Calculated properties

- AuPSr (I4_1md), (100) surface plane, slab thickness = 8.5 Å: DFT-r2SCAN theoretical band gap 0.0 eV